BaRhAsF [P4/nmm] was studied in DFT (r2SCAN) (remark: metallic, and in good metals electrons carry most of the heat), where its Pugh's ratio B/G equals 2.11, its speed of sound (longitudinal) equals 4.19 km/s, its shear sound velocity equals 2.26 km/s, its mean sound velocity v_m equals 2.52 km/s, its Debye temp. equals 273 K and its minimum phonon thermal conductivity equals 0.64 W/m·K.
Within DFT (r2SCAN), Zr2Ni9Sn [P4/mmm] is found to have a Zr-4d N(E_F) per eV per Zr atom of 0.098, a Ni-3d N(E_F) per eV per Ni atom of 0.12, a Sn-5s N(E_F) per eV per Sn atom of 0.015 and a Sn-5p N(E_F) per eV per Sn atom of 0.27.